Computed values

In2GaAl3P5N (space group P31m, #157) was studied in GGA-PBE, where its CBM effective mass equals 0.18 mₑ. FeCoTi2 (space group Fm-3m, #225) was studied in EAM (force field), where its bulk elastic modulus equals 137 GPa.